First-principles data

reaction C2H2* → 2 CH* on Si/Ti-terminated C54-TiSi2(131) (axes a < b < c) | optB88-vdW//rev-vdW-DF2 (remark: the same calculation in rev-vdW-DF2 missed its lab check) | ETS − EIS, with the adsorbed reactant as initial state 1.13 eV | ETS relative to the gas-phase reactant -1.71 eV
stibnite (Sb2S3), phosphorus dopant on a sulfur site, 4c Wyckoff site, 3 Sb neighbors at an average of 2.72 Å, chemical potentials referenced to the elemental phases (Δμi = 0) | rev-vdW-DF2 with HSE06 band edges (remark: not checked against measurements) | defect formation energy E^f for a mid-gap Fermi level 1.17 eV | most stable charge state with the Fermi level at midgap -1 e
alpha-Al2O3, pair made of a chlorine dopant on an oxygen site and a germanium dopant on an aluminum site, charge -1, spin 1/2, about C1 symmetry, nucleus: O with 3 Al at 1.78 to 1.88 Å, 2.84 Å from the atom with the most spin | r2SCAN on HSE06 geometries (remark: in a test radical the isotropic part was over 25% off the all-electron value) | ¹⁷O hyperfine coupling (Axx + Ayy + Azz)/3 -24.4 MHz | A_dip(¹⁷O) (A∥ = A_iso + 2A_dip) -4.20 MHz
SiH3Cl* → SiH2Cl* + H* on the Si-terminated tetragonal MoSi2(112) surface with 4.0 N(CH3)2/nm² preadsorbed, supercell area of 1.24 nm² | optB88-vdW//rev-vdW-DF2 (remark: not checked against measurements) | ΔE of reaction with adsorbates at infinite separation -0.49 eV
amorphous In-Zn mixed oxide with a molar In-to-Zn ratio of 2:1, Zn atom (neighbours O at 1.93, 1.95 and 2.05 Å; H at 1.72 Å; nearest metal Zn at 2.81 Å; 1.72 Å from the defect) at an O vacancy with one H 3.3 Å away (charge 0; as H on metal; the missing O was bonded to 1 In and 2 Zn; the metals nearest to the vacant site are In at 2.0 Å, In at 2.0 Å, In at 2.6 Å, In at 2.7 Å and In at 3.8 Å) | r²SCAN (remark: not checked against measurements; a learned potential made the glass; it may ionize in a larger cell; the isotropic part lacks core polarization; this form is never the stable one in HSE06) | isotropic ⁶⁷Zn hyperfine coupling constant 22.0 MHz | ⁶⁷Zn HFC tensor principal value of least magnitude 18.7 MHz | ⁶⁷Zn hyperfine coupling Ayy (intermediate-magnitude principal value) 20.4 MHz | largest-magnitude principal value of the ⁶⁷Zn hyperfine tensor 26.8 MHz
the gas-phase abstraction WH2Cp2 + CF3 → WHCp2 + CHF3 | PW6B95-D3(BJ)//ωB97X-D3(BJ) (remark: the same calculation in ωB97M-V missed its lab check on transition metals' reaction enthalpies; strong spin-orbit coupling is left out) | ΔHr(T = 298 K) -130.3 kJ mol⁻¹
hydroxylated ZnO(10-10) (wurtzite) with 3.0 terminal OH, 3.0 bridging OH and 3.0 H2O per square nanometre, reaction O-H* + WF6 → O-WF5* + HF (first ligand exchange), 1.34 nm² supercell | transition-state theory on rev-vdW-DF2//r2SCAN+rVV10 (remark: r2SCAN+rVV10 missed its lab check on barriers; other bonds change too) | log10 of the rate in s⁻¹ per unoccupied site for gas-phase reactant at 1 Torr crossing the barrier at 300 °C 3.9 | log10 of the rate in s⁻¹ per unoccupied site for gas-phase reactant at 1 Torr crossing the barrier at 400 °C 3.5 | log10 of the surface reaction rate constant in s⁻¹, starting from the adsorbed state, at 100 °C 0.2 | log10 of the surface reaction rate constant in s⁻¹, starting from the adsorbed state, at 200 °C 3.0 | log10 of the surface reaction rate constant in s⁻¹, starting from the adsorbed state, at 300 °C 4.7 | log10 of the surface reaction rate constant in s⁻¹, starting from the adsorbed state, at 400 °C 6.0
monoclinic ZrO2 (space group P21/c), Cl on O's site next to Si on Zr's site, charge +1, on the O site with 3 Zr at 2.05 to 2.16 Å, atom: O with 1 Si at 1.71 Å and 3 Zr at 2.14 to 2.32 Å, 1.7 Å from the defect | r2SCAN ΔSCF (remark: such values missed their lab check) | O 1s core-level shift relative to the same site in the perfect crystal 1.05 eV | O 1s XPS chemical shift vs. the mean of all oxygen sites in the defect-free crystal 1.28 eV | initial-state component of the oxygen 1s XPS chemical shift, referenced to the same crystallographic site in the defect-free host 0.59 eV | screening contribution to the O 1s binding-energy shift with respect to the corresponding site in the pristine crystal 0.46 eV
gas-phase abstraction Rh(MeCp)(chd) + O → Rh(cyclo[C(CH2)CHCHCHCH])(chd) + OH, chd: 1,3-cyclohexadiene | transition-state theory with Eckart tunneling on ωB97M-V//ωB97X-D3(BJ) (remark: not checked against measurements; in ωB97M-V at 300 °C it's limited by collisions, so only an upper bound; a far lower saddle may exist; overstated, as the saddle lies below the reactants; the pair may be trapped as a complex) | log₁₀ reaction probability per collision (100 °C, high-pressure limit) 0.0 | log₁₀ reaction probability per collision (200 °C, high-pressure limit) 0.0 | log₁₀ reaction probability per collision (300 °C, high-pressure limit) 0.0 | log₁₀ reaction probability per collision (400 °C, high-pressure limit) 0.0
zircon (ZrSiO4), pair made of a nitrogen dopant on an oxygen site and a nitrogen dopant on an oxygen site, charge +1, spin 1/2, about C1 symmetry, nucleus: Zr with 6 O at 2.06 to 2.42 Å and 2 N at 2.16 to 2.25 Å, 2.16 Å from the atom with the most spin | r2SCAN on HSE06 geometries (remark: a lower, rearranged state exists; the isotropic part is numerically unsure by about 3 MHz; the isotropic part lacks core polarization; in a test radical the isotropic part was over 25% off the all-electron value) | ⁹¹Zr isotropic hyperfine coupling constant 7.98 MHz
aqueous oxidation of a corner SiF-Si linkage in an H-terminated 10-atom Si cluster that represents the (111) surface, by H2O2 in the presence of NH3, +3 explicit H2O, [preassociated etchant] = 1 M, stepwise oxidation | PBE0-D3(BJ)/SMD//B3LYP-D4 (remark: this method missed its lab check; the change with temperature is unreliable) | decadic logarithm of the Eyring–Polanyi rate per bond in s⁻¹ at 80 °C with the pre-formed etchant complex at 1 mol dm⁻³ 5.6
amorphous In-Ga mixed oxide with a molar In-to-Ga ratio of 3:1, In atom (bonded to 6 O; 3.88 Å from the defect) at an O vacancy (charge 0; the missing O was bonded to 2 In and 2 Ga; nearest metals Ga at 1.7 Å, In at 2.3 Å, Ga at 2.4 Å, In at 2.5 Å and Ga at 3.5 Å) | r²SCAN (remark: not checked against measurements; a learned potential made the glass; the structure isn't a minimum in HSE06; it may ionize in a larger cell; with the core hole its sign may differ) | initial-state In 1s core-level binding energy shift relative to the In average in the defect-free film 0.14 eV | defect-induced initial-state shift in the In 1s binding energy of the same atom 0.09 eV
the aqueous conversion of [Sb(C2H4NO2)2(OH)(H2O)] (distorted pentagonal pyramidal, singlet, ligand bound by 2 amine N and 2 carboxyl O) to [Sb(C2H4NO2)2(OH)] (seesaw, singlet, ligand bound by 2 amine N and 1 carboxyl O), balanced by liquid water; ligand, in any protonation state: glycinate | PBE0-D3(BJ)/SMD//B3LYP-D4 with no outer waters (remark: not checked against measurements) | standard Gibbs energy difference (products − reactants) at 25 °C -6.0 kJ mol⁻¹
amorphous In-Ga mixed oxide with a molar In-to-Ga ratio of 1:5, O atom (bonded to 3 Ga; 2.77 Å from the defect) (the lower in coupling of 2 such) at an O vacancy with one H 2.9 Å away (charge -1; as H on metal; the missing O was bonded to 4 Ga; the metals nearest to the vacant site are Ga at 1.4 Å, Ga at 1.5 Å, Ga at 2.4 Å, Ga at 3.5 Å and Ga at 3.8 Å) | r²SCAN (remark: such values missed their lab check; a learned potential made the glass; metals trap two of the electrons, and in HSE06 such forms are almost never as stable as charge +1) | ¹⁷O quadrupole coupling constant (C_Q) 4.58 MHz | asymmetry parameter of the nuclear quadrupole interaction 0.57
aqueous equilibrium [Ce(H2O)8]³⁺ + C4H4O4²⁻ ⇌ [Ce(C4H4O4)(H2O)8]⁺, ligand, in any protonation state: succinate | r2SCAN-D4/SMD//B3LYP-D4 with 12 explicit outer waters (remark: the same calculation in ωB97M-V/SMD missed its lab check; the method's mean absolute error on like measurements is 2.9 log units; Ce's f orbital was held fixed, which can move it by several kJ/mol) | log10 of the complex formation constant at 25 °C 5.7
β-ZrF4(100) decorated with a single ZrF4 unit, reaction Zr* + 4 F* + 2 H2O(g) → ZrF2(OH)2(g) + 2 HF(g) at the added Zr atom (originally bonded to 6 F), 1.54 nm² supercell | HSE06-D3(BJ)//r2SCAN+rVV10 (remark: r2SCAN+rVV10 missed its lab check on which materials etch) | overall reaction energy per removed atom 2.64 eV
c-In2O3, pair made of fluorine in an interstitial position and hydrogen in an interstitial position, total magnetic moment 1 μB for q = +1 and 0 μB for q = 0 | HSE (remark: from an extrapolated curve; such barriers missed their lab check, and real ones can be far lower) | Marcus barrier for electron capture in charge state +1 0.56 eV
hexagonal GeO2, vacant germanium site, spin magnetic moments of 0 and 1 μB in charge states 0 and -1, respectively, metastable in charge state 0 | DD-r2SCAN (remark: a lower electronic state was found; it has rearranged away from the named sites; one charge is never the lowest (negative U); one vibration describes it poorly; from an extrapolated curve; such values missed their lab check) | dimensionless Huang–Rhys coupling constant S for the defect relaxing in charge state -1 from its charge 0 geometry 98
diamond (C), cobalt on a lattice site, charge -2, spin 3/2, about Td symmetry, nucleus: C with 3 C at 1.49 Å and 1 Co at 1.78 Å, 1.78 Å from the atom with the most spin, mean of 4 alike | HSE | carbon-13 contact hyperfine coupling -5.14 MHz | axial component b of the carbon-13 hyperfine tensor (A∥ = a + 2b) 5.55 MHz | integrated spin magnetization in the atom's Voronoi volume 0.115 electrons | atomic p spin population ρp (PAW sphere) 0.059 electrons
V_O near the interfaces of a HfO2/SiO2 bilayer on Si(110), 0.1 Å into the amorphous HfO2 from interface 2, the first interface of SiO2 with HfO2, at a site bonded to 2 Hf + 1 Si | HSE (remark: one site in one model; this method missed its lab check; includes rebonding) | mass-weighted displacement ΔQ between charge states +1 and 0 14.3 amu^½ Å
OH-terminated m-HfO2(-111) (terminal OH: 2.3 nm⁻², bridging OH: 2.3 nm⁻²), C atom (in C4H11HfN2; bonded to 3 H and N; one of 3 alike) of the adsorbed product of the step O-Hf(NMe2)3* → O-Hf(NMe2)(NMeCH2)* + HNMe2 (earlier: Hf(NMe2)4 binds at O-H and loses NMe2 as HNMe2), areal coverage of 0.76 per square nanometer | r2SCAN ΔSCF on r2SCAN+rVV10 geometries (remark: not checked against measurements; the product may have lower forms) | carbon 1s core-electron binding-energy shift relative to C bonded to 3 H and N in gaseous Hf(NMe2)4, averaged over 8 such atoms -0.36 eV | initial-state contribution to the C 1s core-level binding-energy shift relative to C bonded to 3 H and N in gaseous Hf(NMe2)4, averaged over 8 such atoms 0.75 eV | ΔEFS for C 1s relative to C bonded to 3 H and N in gaseous Hf(NMe2)4, mean of 8 such atoms -1.11 eV
amorphous In-Ga-Zn oxide (In:Ga:Zn = 5:1:6), O atom (bonded to 2 In and 2 Zn at 2.00 to 2.40 Å), defect-free, quenched sample 6 | HSE06 on r2SCAN geometries (remark: such values missed their lab check; a learned potential made the glass) | ¹⁷O quadrupole coupling constant (C_Q) -1.35 MHz
amorphous In-Zn oxide (In:Zn = 1:1), Zn atom (bonded to 4 O at 1.92 to 2.06 Å), defect-free, quenched sample 6 | HSE06 on r2SCAN geometries (remark: such values missed their lab check; a learned potential made the glass) | ⁶⁷Zn C_Q 21.2 MHz
MgCl2(10-14), reaction Mg* + SMe2(g) → Mg(SMe2)* at a top Mg atom (originally bonded to 5 Cl), 1.56 nm² cell | RPBE//r2SCAN+rVV10 (remark: not checked against measurements) | energy of reaction for ligand uptake -0.30 eV